{"formula": "BeCd4Se2S3", "sg": "C2, #5", "xc": "DFT-HSE06", "remark": "doubtful: it includes the strain energy of another functional's geometry", "energy relative to the composition-weighted average of BeCd4Se5 and BeCd4S5 in their I-4 forms [meV/atom]": 4.134}